Simulation summary

At the level of a mean-field microkinetic model on rev-vdW-DF2 (worse than guessing on published processes), thermal ALD of Ir on Ir(111) from Ir(C2H4)2Cp, then CH3CH2I, then H2 (doses: 10 Pa for 2 s then 100 Pa for 10 s then 100 Pa for 10 s, with 5 s purges) (remark: this model missed its lab check; the model has no sink for the precursor's carbon, so any that stays limits growth; by-products leave only because the model's crowding weakens their binding; self-limited growth, with solid C favoured) shows a net Ir growth per cycle (400 °C) of 1.2 atoms/nm².